Calculated properties

DFT (r2SCAN) run on Ag3SnF7 (Cm) finished: ωLO,max = 571 cm-1
DFT (r2SCAN) run on orthorhombic Eu2TiO5 finished: rms vibrational amplitude of europium along a single axis at T = 0 K = 0.031 Å, rms vibrational amplitude of titanium along a single axis at T = 0 K = 0.037 Å, rms vibrational amplitude of oxygen along a single axis at T = 0 K = 0.057 Å